DFT results

When CdZn2SSe2 [Cm] is calculated with GGA-PBEsol, the enthalpy of formation is -0.67 eV/atom.
We ran DFT-LDA on RbScF2Cl2 [P4/mmm] and found that its V/N is 21.7 Å3/atom.
We ran PET-OMat-S (machine-learned potential) on Mg2AuN [R-3m] and found that its frequency of the lowest Γ-point optical mode (negative values denote imaginary frequencies) is 67.22 cm^-1.
When MoVS2Se2 [P3m1, #156] is calculated with r2SCAN+D3(BJ), the total magnetic moment per atom is 0.16 μ_B/atom.